First-principles data

Formula & System & Theory & Remark & Result \\
\hline
AlH₃⁻ formation through loss of neutral H₂O in DEA to gaseous AlH₃(OH₂) & - & CCSD(T)//ωB97X-D3(BJ) & not checked against measurements & thermodynamic threshold (T = 0 K) 0.38 eV \\
amorphous In-Ga-Zn oxide (In:Ga:Zn = 2:1:2) & Zn atom (with a share of the trapped electrons; neighbours O at 1.94, 2.01 and 2.03 Å; nearest metal In at 2.53 Å; 4.33 Å from the defect) at interstitial H (charge -1; as a hydroxyl; nearest metals Zn at 2.6 Å, In at 2.7 Å, In at 2.7 Å, Zn at 2.9 Å and In at 2.9 Å) & HSE06 on r2SCAN geometries & such values missed their lab check; a learned potential made the glass; it may ionize in a larger cell; metals trap two of the electrons, and in HSE06 such forms are almost never as stable as charge +1 & ⁶⁷Zn quadrupole coupling C_Q (eQV_zz/h) 16.9 MHz; EFG asymmetry parameter η 0.51 \\